Calculated properties

PbSnSSe (space group R3m, #160) | r2SCAN (remark: doubtful: it includes the strain energy of another functional's geometry) | energy of formation -0.55 eV/atom
Ga₂AsP (space group Cm, #8) | PBE+D3(BJ) (remark: doubtful: it includes the strain energy of another functional's geometry) | energy of formation -0.33 eV/atom
SrO10 (space group P4/mcc) | MACE-MPA-0 (machine-learned potential) (remark: doubtful: it includes the strain energy of another functional's geometry) | energy of formation -0.58 eV/atom
Mo₂Sn₂S₅Se₃ (space group Cm, #8) | PET-OMat-S (machine-learned potential) (remark: doubtful: it includes the strain energy of another functional's geometry) | energy of formation -0.35 eV/atom
ScNb₂VB₄ (space group Amm2, #38) | PBE | energy of formation -0.66 eV/atom
baddeleyite-type NbNO (space group P2₁/c, #14) | vdW-DF-cx (remark: doubtful: it includes the strain energy of another functional's geometry) | energy of formation -2.08 eV/atom
HfSnSeS₃, two-dimensional crystal | PBE | energy of formation -0.88 eV/atom
fluorite-type titanium hydride | r2SCAN | energy of formation -0.55 eV/atom; vs measured: formation enthalpy = -144 kJ/mol (cubic, 298 K)